Calculated properties

According to r2SCAN on r2SCAN+rVV10 geometries, a surface Zr atom (bonded to 6 O, and to N of the adsorbate; 1.2 Å below the adsorbate-free surface's top heavy atom) beside the adsorbed product of the step O-Zr(C5H5)(NMe2)2* → O-Zr(C5H5)(NMeCH2)* + HNMe2 (earlier: ZrCp(NMe2)3 binds at O-H and loses NMe2 as HNMe2) on hydroxylated (-111) surface of monoclinic ZrO2 with 4.5 bridging OH groups per nm² (coverage 0.75 × 10¹⁴ cm⁻²) (remark: the product may have lower forms) has a Bader atomic charge q(Zr) in the electronic ground state of 2.65 e.